We ran HSE06 on a Cl dopant on an O site in orthorhombic V2O5 [Pnma, no. 62] (site 4c at 0.29 0.25 0.88) and found that its transition level ε(0/+) measured from the VBM is 2.43 eV and its transition level ε(0/+) measured down from the CBM is 1.13 eV.
When interstitial H in tetragonal YAgTe2 [P-421m, no. 113] is calculated with DD-RSH-CAM, the transition level ε(-/+) measured from the VBM is 0.76 eV and the transition level ε(-/+) measured down from the CBM is 0.75 eV.
When interstitial Bi in LuBiO3 [Pnma] is calculated with DD-RSH-CAM, the transition level ε(3+/5+) measured from the VBM is 0.91 eV, the transition level ε(3+/5+) measured down from the CBM is 3.58 eV, the transition level ε(2+/3+) measured from the VBM is 1.94 eV, the transition level ε(2+/3+) measured down from the CBM is 2.55 eV, the transition level ε(+/2+) measured from the VBM is 2.08 eV and the transition level ε(+/2+) measured down from the CBM is 2.41 eV.
We ran DD-RSH-CAM on the O vacancy in orthorhombic Th2O(PO4)2 [Cmce, no. 64] (site 4a at 0 0 0) and found that its transition level ε(+/2+) measured from the VBM is 5.21 eV, its transition level ε(+/2+) measured down from the CBM is 4.05 eV, its transition level ε(0/+) measured from the VBM is 7.05 eV, its transition level ε(0/+) measured down from the CBM is 2.21 eV, its transition level ε(-/0) measured from the VBM is 8.29 eV and its transition level ε(-/0) measured down from the CBM is 0.98 eV.
We ran r2SCAN+rVV10 with HSE06 band edges on Al on Zn's site in SrZn2Sb2 [P-3m1] and found that its transition level ε(0/+) measured from the VBM is 0.37 eV and its transition level ε(0/+) measured down from the CBM is 0.01 eV.
When a F dopant on an O site in beta-Cs2SO4 (site 4c at 0.44 0.25 0.59) is calculated with r2SCAN with HSE06 band edges, the transition level ε(-/0) measured from the VBM is 3.93 eV and the transition level ε(-/0) measured down from the CBM is 3.08 eV.
We ran r2SCAN on a F dopant on an O site neighboring the O vacancy in orthorhombic Si2N2O [Cmc21, no. 36] (remark: at or just beyond a band edge in HSE06) and found that its transition level ε(3-/2-) measured from the VBM is 6.00 eV.
When Ag on the In site in tetragonal AgIn3P2Te2 [P-4m2, no. 115] (site 1d at 0 0 0.5) is calculated with HSE06 (remark: further charges may be stable), the transition level ε(-/0) measured from the VBM is 0.05 eV, the transition level ε(-/0) measured down from the CBM is 0.68 eV, the transition level ε(2-/-) measured from the VBM is 0.20 eV and the transition level ε(2-/-) measured down from the CBM is 0.52 eV.